DFT results

We ran hybrid DFT (HSE06) on neutral Zn_S in Be₂SSe₄Zn₃ (I-4m2, #119) (50-atom supercell, referenced to the pure elements) and found that its formation enthalpy is 5.28 eV. When a neutral He interstitial in Cd3AsI3 (Pm) (28-atom cell, from the pure elements) is calculated with MACE-MPA-0 (machine-learned potential), the formation enthalpy is 0.05 eV. When a neutral Sn vacancy in In5Sn2 (C2/m) (28-atom cell, In-rich) is calculated with PET-OMat-S (machine-learned potential), the formation enthalpy is 0.25 eV. We ran OFR2 on neutral Si_Te (next to 2 Cu and 2 Si) in Cu₂SiTe₃ (Cm, #8) (30-atom supercell, referenced to the pure elements) (remark: doubtful: it includes the strain energy of another functional's geometry) and found that its formation enthalpy is 1.06 eV.